We ran optB88-vdW//rev-vdW-DF2 on Co(iPr-dad) adsorbed on Co/Si-terminated CoSi(100) (iPr-dad: 1,4-diisopropyl-1,4-diazabutadiene) (remark: the same calculation in rev-vdW-DF2 missed its lab check) and found that its formation energy taking Co(s), CH4(g), NH3(g) and H2(g) as the reference states is 5.66 eV.

We ran HSE06-D3//r2SCAN+rVV10 on atomic S adsorbed on α-quartz SiO2(0001) with 9.7 geminal silanols per nm² (surface coverage 0.70 /nm²) (remark: the same calculation in r2SCAN+rVV10 missed its lab check; at best metastable, as a reacted form is lower in r2SCAN+rVV10) and found that its ΔE_ads (negative means binding) is -0.56 eV.

When an O atom (bonded to 1 In, 1 Ga and 2 Zn; 3.32 Å from the defect) at an O vacancy holding one H (charge +1; as H on metal; the missing O was bonded to 1 In and 3 Zn; nearest metals Zn at 1.9 Å, Zn at 2.0 Å, In at 2.0 Å, Zn at 2.8 Å and Zn at 3.3 Å) in InGaZnO4 (amorphous) is calculated with HSE06 on r2SCAN geometries (remark: such values missed their lab check; a learned potential made the glass; includes a lasting rearrangement of the glass), the ¹⁷O quadrupole coupling C_Q (eQV_zz/h) is -2.55 MHz.

When a Sb atom occupying a Mo lattice site (Sb_Mo) in 2H-molybdenum ditelluride (under the most favourable growth conditions for the dopant, Δμ_Sb = -0.33 eV and Δμ_Mo = -0.92 eV relative to the elemental phases) is calculated with r2SCAN+rVV10 with HSE06 band edges (remark: not checked against measurements), the formation energy (charge +1, Fermi level at VBM) is 2.57 eV, the formation energy (charge 0, Fermi level at VBM) is 2.90 eV, the formation energy (charge -1, Fermi level at VBM) is 3.45 eV, the formation energy (charge -2, Fermi level at VBM) is 4.53 eV, the formation energy (charge -3, Fermi level at VBM) is 5.93 eV and the formation energy (EF = Eg/2) is 2.85 eV.

We ran PBEsol on a C atom occupying a Mg lattice site (C_Mg) in cubic magnesia (Fm-3m) (q = -2, 2 unpaired spins, C relaxed into an interstitial-vacancy-like geometry) and found that its d(C–O) for the nearest O atom among the neighbours of C and of its original site is 1.35 Å, its C–O bond-stretching force constant (closest O atom among the neighbours of C and of its original site) is 35.0 eV/Å², its carbon–magnesium separation (2 closest Mg atoms neighbouring C or its initial position) is 2.09 Å, its spring constant for stretching between carbon and each of the 2 closest magnesium atoms adjacent to it or to its initial position is 7.2 eV/Å², its length of each of the 2nd through 3rd shortest C–O contacts, counting neighbors of C and of its unrelaxed position is 2.61 Å and its C–O stretching force constant for the 2nd to 3rd nearest O atoms among the neighbors of C and of its initial site is 1.9 eV/Å².

When the band of the symmetric N-H stretch of NH2 bonded to Si (one mode per cell) at the reacting site after the step N-H* + MoF6 → N-MoF5* + HF on NH2/NH-terminated β-Si3N4(0001) (6.0 NH2 nm⁻², 6.0 NH nm⁻²) (1.5 nm² supercell) is calculated with rev-vdW-DF2 (remark: such values missed their lab check in r2SCAN+rVV10; the product may have lower forms), the harmonic frequency ω is 3400 cm-1.

When tricarbonyl(trimethylenemethane)ruthenium adsorbed on a full inhibitor layer of butanethiol (bound by BuSH + OH* → C4H9S* + H2O; 3.1 per nm²), less one molecule per cell, on a-Ta2O5 with a surface OH coverage of 4.7 per nm² (1.27 nm² surface unit cell) is calculated with transition-state theory on rev-vdW-DF2//r2SCAN+rVV10 (remark: not checked against measurements; one patch of a glass that a learned potential made; the slab has a lower form; with estimated vibrations), the activation energy for molecular desorption from the Arrhenius equation at 250 °C is 0.78 eV, the log10(k_des/s⁻¹) for molecular desorption at 150 °C is 8.2, the log10(k_des/s⁻¹) for molecular desorption at 250 °C is 10.0 and the log10(k_des/s⁻¹) for molecular desorption at 350 °C is 11.2.

When an isolated pair of neutral Rb and Tl atoms (lowest electronic state found, relative to the separate atoms) is calculated with scalar-relativistic PBE0 (remark: not checked against measurements; lacks spin-orbit coupling, which matters here), the interatomic potential at 3 Å is -0.150 eV.